1. C2Hf3In2V (P3m1): DFT (r2SCAN) nearest neighbours (V–C) 2.12 Å, nearest neighbours (Hf–C) 2.24 Å, nearest neighbours (V–In) 2.96 Å, nearest neighbours (Hf–In) 3.13 Å
2. BaCl8Gd2 (C2/m): r2SCAN+rVV10 nearest neighbours (Gd–Cl) 2.78 Å, nearest neighbours (Ba–Cl) 3.13 Å
3. AgO4Re (Pmn21): DFT (r2SCAN) nearest neighbours (Re–O) 1.73 Å, nearest neighbours (Ag–O) 2.31 Å
4. CaPbS4Sr2 (P2/m): r2SCAN+rVV10 nearest neighbours (Ca–S) 2.90 Å, nearest neighbours (Sr–S) 2.95 Å, nearest neighbours (Pb–S) 2.97 Å
5. InNi2Y6 (Immm): DFT (r2SCAN) nearest neighbours (Ni–Ni) 2.45 Å, nearest neighbours (Y–Ni) 2.74 Å, nearest neighbours (Y–In) 3.06 Å
6. Bi2GeZr6 (P-62m): DFT (r2SCAN) nearest neighbours (Zr–Ge) 2.72 Å, nearest neighbours (Zr–Bi) 2.98 Å
7. Sc2Co3Ni (R-3m): DFT (r2SCAN) nearest neighbours (Co–Co) 2.39 Å, nearest neighbours (Co–Ni) 2.49 Å, nearest neighbours (Sc–Ni) 2.82 Å
8. LiMnO8P2 (P-1): r2SCAN+U nearest neighbours (P–O) 1.52 Å, nearest neighbours (Mn–O) 1.85 Å, nearest neighbours (Li–O) 2.07 Å